1. KSrSb [No. 62]: hybrid DFT (HSE06) theoretical band gap 2.05 eV
2. BiCdO2I [No. 38]: an optimally tuned hybrid (PBE-based) tuned amount of Fock exchange in the short range 36.7 %, spread Ω of the Wannier function used in the optimal tuning 3.14 Å²
3. ZrTiSb2 [No. 4]: DFT (r2SCAN) mean atomic volume 21.3 Å³/atom
4. ScNi5 [No. 191]: DFT (r2SCAN) net magnetic moment μ 0.32 μB per atom